First-principles data

[r2SCAN] Ta (Im3̄m, cubic), (112)[1̄1̄1] shear at a constant hydrostatic pressure of 8 GPa, other stress components relaxed, stress and strain relative to the hydrostatic state: separation of the neighboring tantalum atoms pulled apart most when sheared to 0% strain = 3.262 Å, separation of the neighboring tantalum atoms pulled apart most when sheared to 1.4% strain = 3.286 Å, separation of the neighboring tantalum atoms pulled apart most when sheared to 3.5% strain = 3.323 Å, separation of the neighboring tantalum atoms pulled apart most when sheared to 7% strain = 3.382 Å, separation of the neighboring tantalum atoms pulled apart most when sheared to 10.5% strain = 3.443 Å, separation of the neighboring tantalum atoms pulled apart most when sheared to 14% strain = 3.496 Å